{"formula": "CeGaO3", "sg": "R-3c", "xc": "DFT (PBEsol)", "D_calc [g/cm³]": 7.434, "average nearest-neighbour interatomic distance [Å]": 2.048, "lattice parameter a [Å]": 5.505, "length of lattice vector c [Å]": 13.16, "mean distance between the cerium site and the 3 closest atoms [Å]": 2.359, "experimental value": "CeGaO3 (perovskite): density = 7.333 g/cm³ (from unit-cell volume)"}
{"formula": "InS", "sg": "P4_12_12, no. 92", "xc": "HSE06 hybrid DFT", "D_calc [g/cm³]": 3.618, "average nearest-neighbour interatomic distance [Å]": 2.502, "lattice parameter a [Å]": 6.874, "length of lattice vector c [Å]": 11.41, "mean distance between the sulfur site and the 3 closest atoms [Å]": 2.517, "experimental value": "InS (Pnnm): density = 5.18 g/cm³"}
{"formula": "ZrSiO4", "sg": "Cmmm, no. 65", "xc": "DFT (PBEsol)", "D_calc [g/cm³]": 4.927, "average nearest-neighbour interatomic distance [Å]": 1.853, "lattice parameter a [Å]": 6.372, "lattice constant b [Å]": 6.552, "length of lattice vector c [Å]": 2.959, "mean distance between the zirconium site and the 6 closest atoms [Å]": 2.071, "experimental value": "ZrSiO4 (metamict zircon): density = 4.531 g/cm³ (298 K, metamict, bulk density)"}
{"formula": "Co7Mo", "sg": "P-6m2, no. 187", "xc": "r2SCAN meta-GGA", "remark": "doubtful", "D_calc [g/cm³]": 9.478, "average nearest-neighbour interatomic distance [Å]": 2.472, "lattice parameter a [Å]": 5.019, "length of lattice vector c [Å]": 4.084, "mean distance between the cobalt site and the 12 closest atoms [Å]": 2.505}
{"formula": "Pb2P2O7", "sg": "C2/m", "xc": "r2SCAN meta-GGA", "D_calc [g/cm³]": 5.904, "average nearest-neighbour interatomic distance [Å]": 1.695, "lattice parameter a [Å]": 7.065, "lattice constant b [Å]": 10.07, "length of lattice vector c [Å]": 4.724, "lattice parameter β (conventional cell) [°]": 99.91, "experimental value": "Pb2P2O7 (P-1): density = 6.52 g/cm³"}
{"formula": "SnFe7", "sg": "I4/mmm, no. 139", "xc": "r2SCAN meta-GGA", "D_calc [g/cm³]": 8.287, "average nearest-neighbour interatomic distance [Å]": 2.514, "lattice parameter a [Å]": 4.146, "length of lattice vector c [Å]": 11.88}
{"formula": "elpasolite GaKCs2F6", "case": "[001] axis strained uniaxially by +2%", "xc": "HSE06 hybrid DFT", "D_calc [g/cm³]": 4.311, "average nearest-neighbour interatomic distance [Å]": 2.244, "min. Ga–1NN distance [Å]": 1.913, "distance from gallium to the furthest atom in its first coordination sphere [Å]": 1.928, "avg. transverse strain εT [%]": -0.469}
{"formula": "Cu4Cr", "sg": "P-1, no. 2", "xc": "DFT (PBEsol)", "remark": "not the ground state", "D_calc [g/cm³]": 8.567, "average nearest-neighbour interatomic distance [Å]": 2.533, "lattice parameter a [Å]": 3.634, "lattice constant b [Å]": 4.418, "length of lattice vector c [Å]": 4.429, "mean distance between the copper site and the 12 closest atoms [Å]": 2.560}
{"formula": "Zn4BeSe2Te3", "sg": "R3m, no. 160", "xc": "HSE06 hybrid DFT", "D_calc [g/cm³]": 5.335, "average nearest-neighbour interatomic distance [Å]": 2.495, "lattice parameter a [Å]": 4.147, "length of lattice vector c [Å]": 50.86, "mean distance between the beryllium site and the 4 closest atoms [Å]": 2.490}
{"formula": "Rb2AsGeH", "sg": "P2_1/m, no. 11", "xc": "r2SCAN meta-GGA", "D_calc [g/cm³]": 3.722, "average nearest-neighbour interatomic distance [Å]": 2.294, "lattice parameter a [Å]": 6.713, "lattice constant b [Å]": 4.006, "length of lattice vector c [Å]": 10.80, "lattice parameter β (conventional cell) [°]": 101.1}
{"formula": "MoSSe", "sg": "Pm, no. 6", "xc": "r²SCAN+D3(BJ)", "D_calc [g/cm³]": 5.974, "average nearest-neighbour interatomic distance [Å]": 2.441, "lattice parameter a [Å]": 5.598, "lattice constant b [Å]": 3.234, "length of lattice vector c [Å]": 12.71, "lattice parameter β (conventional cell) [°]": 90.41}
{"formula": "RuTa2Hf3N6", "sg": "P3m1, no. 156", "xc": "r2SCAN meta-GGA", "D_calc [g/cm³]": 13.40, "average nearest-neighbour interatomic distance [Å]": 2.160, "lattice parameter a [Å]": 3.071, "length of lattice vector c [Å]": 16.43, "mean distance between the ruthenium site and the 6 closest atoms [Å]": 2.308}
{"formula": "SrSiO3", "sg": "Pm-3m, no. 221", "case": "(001) biaxial strain, ε = -0.5%", "xc": "HSE06 hybrid DFT", "D_calc [g/cm³]": 5.607, "average nearest-neighbour interatomic distance [Å]": 1.971, "min. Si–1NN distance [Å]": 1.817, "distance from silicon to the furthest atom in its first coordination sphere [Å]": 1.835, "relative change in the (001) interplanar spacing [%]": 0.482, "experimental value": "unstrained SrSiO3 (hexagonal SrSiO3): density = 3.65 g/cm³ (single crystal)"}
{"formula": "WPtS4", "sg": "P2/m", "xc": "r²SCAN+rVV10", "D_calc [g/cm³]": 7.329, "average nearest-neighbour interatomic distance [Å]": 2.401, "lattice parameter a [Å]": 5.437, "lattice constant b [Å]": 3.413, "length of lattice vector c [Å]": 6.195, "lattice parameter β (conventional cell) [°]": 91.61}
{"formula": "In3B4N4P3", "sg": "R3m, no. 160", "xc": "r²SCAN+rVV10", "D_calc [g/cm³]": 5.002, "average nearest-neighbour interatomic distance [Å]": 1.889, "lattice parameter a [Å]": 3.090, "length of lattice vector c [Å]": 64.62, "avg. 1NN shell distance (In site) [Å]": 2.095}
{"formula": "ZrSeTe", "sg": "P3m1, no. 156", "xc": "rev-vdW-DF2", "D_calc [g/cm³]": 6.009, "average nearest-neighbour interatomic distance [Å]": 2.788, "lattice parameter a [Å]": 3.835, "length of lattice vector c [Å]": 19.39, "mean distance between the zirconium site and the 6 closest atoms [Å]": 2.801}
{"formula": "In5AlP4Bi2", "sg": "P3m1, no. 156", "xc": "r2SCAN meta-GGA", "D_calc [g/cm³]": 5.533, "average nearest-neighbour interatomic distance [Å]": 2.591, "lattice parameter a [Å]": 4.298, "length of lattice vector c [Å]": 21.44, "mean distance between the bismuth site and the 4 closest atoms [Å]": 2.826}
{"formula": "Ta7W3", "sg": "C2/m, no. 12", "xc": "r2SCAN meta-GGA", "D_calc [g/cm³]": 17.41, "average nearest-neighbour interatomic distance [Å]": 2.799, "lattice parameter a [Å]": 13.83, "lattice constant b [Å]": 4.617, "length of lattice vector c [Å]": 5.645, "lattice parameter β (conventional cell) [°]": 105.8}
{"formula": "Sn2GeCdSe4", "sg": "Pm, no. 6", "xc": "r²SCAN+rVV10", "D_calc [g/cm³]": 6.011, "average nearest-neighbour interatomic distance [Å]": 2.651, "lattice parameter a [Å]": 4.382, "lattice constant b [Å]": 4.042, "length of lattice vector c [Å]": 11.63, "lattice parameter β (conventional cell) [°]": 98.01}
{"formula": "TiO3", "sg": "Cmcm, no. 63", "xc": "r²SCAN+D3(BJ)", "D_calc [g/cm³]": 3.890, "average nearest-neighbour interatomic distance [Å]": 1.734, "lattice parameter a [Å]": 3.923, "lattice constant b [Å]": 14.19, "length of lattice vector c [Å]": 2.941, "avg. 1NN shell distance (O site) [Å]": 1.857}
{"formula": "Ga3AsBi2", "sg": "P4/mmm, no. 123", "xc": "r2SCAN meta-GGA", "D_calc [g/cm³]": 8.358, "average nearest-neighbour interatomic distance [Å]": 3.020, "lattice parameter a [Å]": 3.473, "length of lattice vector c [Å]": 11.56, "mean distance between the arsenic site and the 8 closest atoms [Å]": 2.841}
{"formula": "AuLiNaF6", "sg": "P-31c, no. 163", "xc": "r2SCAN meta-GGA", "D_calc [g/cm³]": 4.929, "average nearest-neighbour interatomic distance [Å]": 2.040, "lattice parameter a [Å]": 5.232, "mean distance between the gold site and the 6 closest atoms [Å]": 2.015}
{"formula": "Pt3Cr", "sg": "I4/mmm, no. 139", "xc": "DFT (PBEsol)", "D_calc [g/cm³]": 18.43, "average nearest-neighbour interatomic distance [Å]": 2.712, "lattice parameter a [Å]": 3.854, "length of lattice vector c [Å]": 15.46, "mean distance between the platinum site and the 12 closest atoms [Å]": 2.728}
{"formula": "TaV2C2", "sg": "Immm", "xc": "r2SCAN meta-GGA", "D_calc [g/cm³]": 8.968, "average nearest-neighbour interatomic distance [Å]": 2.047, "lattice parameter a [Å]": 3.012, "lattice constant b [Å]": 4.020, "length of lattice vector c [Å]": 9.385, "mean distance between the tantalum site and the 4 closest atoms [Å]": 2.177}
{"formula": "Ta6W5Al", "sg": "Immm", "xc": "r2SCAN meta-GGA", "D_calc [g/cm³]": 16.73, "average nearest-neighbour interatomic distance [Å]": 2.774, "lattice parameter a [Å]": 4.549, "lattice constant b [Å]": 6.457, "length of lattice vector c [Å]": 13.73, "mean distance between the aluminum site and the 8 closest atoms [Å]": 2.821}
{"formula": "GaRhCr3V3", "sg": "R3, no. 146", "xc": "r2SCAN meta-GGA", "remark": "doubtful: a missing or small moment may come from starting with too little spin, or none", "D_calc [g/cm³]": 7.891}
{"formula": "Pt2V2Se5Te3", "sg": "P3m1, no. 156", "xc": "rev-vdW-DF2", "D_calc [g/cm³]": 7.799, "average nearest-neighbour interatomic distance [Å]": 2.586, "lattice parameter a [Å]": 3.780, "length of lattice vector c [Å]": 21.84, "mean distance between the vanadium site and the 6 closest atoms [Å]": 2.609}
{"formula": "IrRu5Nb2", "sg": "Pmmm, no. 47", "xc": "r2SCAN meta-GGA", "D_calc [g/cm³]": 12.57, "average nearest-neighbour interatomic distance [Å]": 2.738, "lattice parameter a [Å]": 3.873, "lattice constant b [Å]": 3.881, "length of lattice vector c [Å]": 7.767, "mean distance between the iridium site and the 12 closest atoms [Å]": 2.746}
{"formula": "VTaS4", "sg": "Pnc2", "xc": "r2SCAN meta-GGA", "D_calc [g/cm³]": 5.453, "average nearest-neighbour interatomic distance [Å]": 2.305}
{"formula": "Sr2BiTaO6", "sg": "C2/m", "xc": "DFT (PBEsol)", "D_calc [g/cm³]": 7.488, "average nearest-neighbour interatomic distance [Å]": 2.126, "lattice parameter a [Å]": 10.10, "lattice constant b [Å]": 5.903, "length of lattice vector c [Å]": 5.957, "lattice parameter β (conventional cell) [°]": 124.4}
{"formula": "BiCdBaF", "sg": "P4/nmm, no. 129", "xc": "HSE06 hybrid DFT", "D_calc [g/cm³]": 7.309, "average nearest-neighbour interatomic distance [Å]": 2.854, "lattice parameter a [Å]": 4.676, "length of lattice vector c [Å]": 9.929, "mean distance between the cadmium site and the 8 closest atoms [Å]": 3.156}
{"formula": "Mg2Zn2SSe3", "sg": "P3m1, no. 156", "xc": "HSE06 hybrid DFT", "D_calc [g/cm³]": 3.914, "average nearest-neighbour interatomic distance [Å]": 2.449, "lattice parameter a [Å]": 4.070, "length of lattice vector c [Å]": 13.26, "avg. 1NN shell distance (Zn site) [Å]": 2.465}